Simulation summary

crystal & system & method & remark & result \\
\hline
a-HfO₂ (6.7 OH/nm²) & reaction SiH3Cl → SiH3* + Cl*, lateral cell area 1.19 nm², under 10 Pa of gas & transition-state theory on optB88-vdW//r²SCAN+rVV10 & r2SCAN+rVV10 missed its lab check on sticking probabilities; a lower path may exist; an adduct forms first, over the path's highest saddle; one patch of a glass that a learned potential made & base-10 logarithm of the unimolecular rate constant from the adsorbed state in s⁻¹ at 250 °C 12.7; log10 of forward reaction events per site per second at 250 °C, disregarding the reverse reaction 3.7 \\
hydroxylated monoclinic ZrO2(-111), with 4.5 bridging OH per nm², carrying the product of Ru(chd)(CO)3 → Ru(chd)(CO)2* + CO & reaction Ru(chd)(CO)2* + H2 → Ru(chd)(CO)(H2)* + CO, lateral cell area 1.33 nm², under 10 Pa of gas & transition-state theory on rev-vdW-DF2//r²SCAN+rVV10 & not checked against measurements & base-10 logarithm of the unimolecular rate constant from the adsorbed state in s⁻¹ at 250 °C -1.3 \\
bare W(110) & reaction Hf(NMe2)4 → Hf(NMe2)3* + NMe2* (Hf(NMe2)4 = tetrakis(dimethylamido)hafnium) at a full inhibitor layer of octylphosphonic acid (bound by OctPO3H2 → PC8H18O3* + ½ H2; 5.4 per nm²), 1.48 nm² cell, gas at 10 Pa & transition-state theory on optB88-vdW//r²SCAN+rVV10 & not checked against measurements; a surface atom is drawn up, over an unknown barrier; from a constrained structure, not a true saddle; its electronic state is in doubt; the inhibitors move aside, over an unknown barrier; with estimated vibrations & base-10 logarithm of the unimolecular rate constant from the adsorbed state in s⁻¹ at 250 °C -140.3 \\
a-SiO₂ (4.1 OH/nm²) & reaction [C6H5O3P]H* + Ru(EtCp)2 → [C6H5O3P]Ru(EtCp)* + EtCpH (Ru(EtCp)2 = bis(ethylcyclopentadienyl)ruthenium) at a full inhibitor layer of phenylphosphonic acid (bound by PhPO3H2 + OH* → PC6H6O3* + H2O; 3.4 per nm²), less one molecule per cell,, lateral cell area 1.45 nm², under 10 Pa of gas & transition-state theory on HSE06-D3(BJ)//r²SCAN+rVV10 & not checked against measurements; an unconfirmed saddle; one patch of a glass that a learned potential made; the slab has a lower form; with estimated vibrations & base-10 logarithm of the unimolecular rate constant from the adsorbed state in s⁻¹ at 250 °C -16.0 \\